DFT results

Formula & Symmetry & Method & Result \\
\hline
In5SbS9 & P31m, #157 & HSE03 & calculated minimum direct band gap 2.130 eV \\
FeMg6S6O2 & I4/mmm, #139 & DFT-PBEsol & heat of formation -1.3 eV per atom \\
rock-salt yttrium monoarsenide & - & TASK & calculated energy gap 0.0 eV \\
TlLi2ICl2 & I-42m, #121 & DFT (LDA) & calculated minimum direct band gap 3.193 eV \\